Simulation summary

Compound & Case & Functional & Remark & Result \\
\hline
amorphous Ta$_2$O$_5$ with 4.7×10¹⁴ OH/cm² & reaction [C2H5O]* + Ru(tmm)(CO)3 → [C2H5O]Ru(tmm)(CO)2* + CO (Ru(tmm)(CO)3 = tricarbonyl(trimethylenemethane)ruthenium) at a full inhibitor layer of ethanol (bound by EtOH + OH* → C2H5O* + H2O; 4.7 per nm²), less one molecule per cell,, 1.27 nm² supercell & optB88-vdW//r2SCAN+rVV10 & not checked against measurements; an unconfirmed saddle; one patch of a glass that a learned potential made; the slab has a lower form & transition-state energy (relative to the separated reactants) 1.00 eV; activation barrier (from the adsorbed state) 1.80 eV \\
an extra Mo atom in amorphous Ru46W28N26 & relaxed from the largest voids, mean over sites & DFT-r2SCAN & not checked against measurements; a learned potential made the glass & solution energy (against bulk Mo) 0.27 eV \\